First-principles data

1. amorphous Si3N4 with 4.3 NH2 and 4.3 NH per nm², reaction N-H* + HfCp2Cl2 → N-Hf(C5H5)2Cl* + HCl (HfCp2Cl2 = dichlorobis(cyclopentadienyl)hafnium), 1.16 nm² cell, gas at 10 Pa: transition-state theory on rev-vdW-DF2//r2SCAN+rVV10 (remark: this method missed its lab check on sticking probabilities; its edge-sharing tetrahedra may be unusually reactive; one patch of a glass that a learned potential made; the adsorbed and transition states count from slightly different forms of the surface; the slab has a lower form) Arrhenius activation energy at 250 °C, relative to the adsorbed state 0.82 eV, decadic logarithm of the rate coefficient in s⁻¹ for reaction out of the adsorbed state at 250 °C 3.6
2. reaction of Al(CH3)3 with HCl to form Al(CH3)2Cl and CH4 in the gas phase: PW6B95-D3(BJ)//ωB97X-D3(BJ) (remark: the same calculation in ωB97M-V missed its lab check on activation energies) activation enthalpy at 298 K relative to the separated reactants on the singlet surface -7.5 kJ mol⁻¹
3. Pb-doped tetragonal (P42/nmc) ZrO2 with Pb on 6.25% of cation sites and compensating vacancies on 3.12% of O sites, relaxed lattice parameters and positions (zero stress), one Zr30Pb2O62 SQS, no configurational averaging: GGA-PBEsol (remark: the same calculation in r2SCAN+rVV10 missed its lab check; the tetragonal cell is distorted, and is tetragonal only on average) mean static dielectric constant at fixed strain 39.1, smallest principal component of the clamped static dielectric tensor 34.2, intermediate principal low-frequency dielectric constant at constant strain, ionic plus electronic 35.2, highest principal static k value at fixed strain 47.8
4. BuSH adsorbed on amorphous SiO2 with 2.1 OSiMe3 and 2.1 OH per nm², coverage 0.69 per nm², intact: r2SCAN+rVV10 (remark: not checked against measurements; one small patch, and a learned potential made the glass; the surface is metastable, as it has a lower form) E_ad (negative values indicate attraction to the surface) -0.66 eV
5. amorphous InGaZnO4 of low density (4.75 g/cm³), O atom (neighbours In at 2.16 Å (which has 5 O), Zn at 2.18 Å (4 O), In at 2.24 Å (5 O), In at 2.26 Å (6 O)), defect-free, quenched sample 1, rearranged to a lower form, 1 eV broadening, energy scale calibrated to ZnO's measured peak: r2SCAN with half a core hole (remark: such values missed their lab check; a learned potential made the glass) oxygen K-edge XAS onset (0.25 Mb cross-section threshold) 530.98 eV, center of gravity of the O K-edge absorption from 528 to 548 eV 538.20 eV, O K-edge NEXAFS peak position (1st of 3) 532.6 eV, energy of the 2nd of 3 peaks in the O K-edge XANES 538.1 eV, E_peak (O K-edge absorption, peak 3 of 3) 543.7 eV
6. rutile-type TiO2 with 2 substitutional Al on the Ti sublattice and 1 vacancy on the O sublattice per 16-formula-unit cell, most stable candidate in the search, +1% biaxially strained (100) layer with P1 symmetry: LDA (remark: not checked against measurements; the rutile cell can't hold a distortion that may lower it) strain energy E_strain relative to the zero-stress cell 6.1 meV per formula unit, mean in-plane stress σ_∥ (tension positive) 3.2 GPa
7. pristine Ru(0001), dicarbonyl(cyclopentadienyl)(ethyl)ruthenium adsorbed on a full inhibitor layer of aniline (bound by aniline → C6H6N* + ½ H2; 1.9 per nm²), supercell area 1.57 nm², p_gas = 10 Pa: transition-state theory on optB88-vdW//r2SCAN+rVV10 (remark: not checked against measurements; with estimated vibrations) log10 of the equilibrium fractional coverage by the intact molecule at 250 °C, ignoring reactions -1.6
8. corundum (Al2O3), substitutional hafnium on the aluminum site, total spin moment of 0 μB in the -1 charge state and 1 μB in the -2 charge state: r2SCAN + one-dimensional multiphonon theory with HSE06 coupling (remark: one charge would lose its carrier to a band; depends on where the coupling is taken; such values missed their lab check badly, and real capture can be far faster) direct multiphonon electron capture cross-section at 300 K, charge state -1 3.9e-24 cm²
9. Pca2₁ HfO2, biaxially strained (+1%) (111) film, monodomain state, direction 1 the long axis and direction 3 the polar axis, with P measured from fluorite: r²SCAN (remark: not checked against measurements) stiffness matrix element C44 94 GPa, stiffness matrix element C55 85 GPa, stiffness matrix element C66 129 GPa
10. Ni(111) with adsorbed CH3OH: detailed balance with unit sticking on rev-vdW-DF2 (remark: this method missed its lab check on binding energies) lg(k_des/s⁻¹) at T = 200 °C 10.4, lg(k_des/s⁻¹) at T = 300 °C 11.3, lg(k_des/s⁻¹) at T = 400 °C 11.9
11. In2O3 in the amorphous state, O atom (bonded to 3 In; 1.93 Å from the defect) at an O vacancy (charge +2; the missing O was bonded to 4 In; nearest metals In at 1.9 Å, In at 2.3 Å, In at 2.6 Å, In at 2.8 Å and In at 3.0 Å): r²SCAN (remark: such values missed their lab check; a learned potential made the glass; the sign means little, as η is near 1) nuclear quadrupole coupling constant C_Q of ¹⁷O 3.67 MHz, quadrupole asymmetry parameter η 0.95
12. gaseous GaCl3(py), name: trichloro(pyridine)gallium: B2GP-PLYP-D3(BJ)//ωB97X-D3(BJ) (remark: not checked against measurements) IE_v 10.69 eV, IP_ad 9.71 eV, EA (vertical) 0.73 eV, adiabatic electron affinity E_ea 1.24 eV, vertical photodetachment energy of the anion 1.54 eV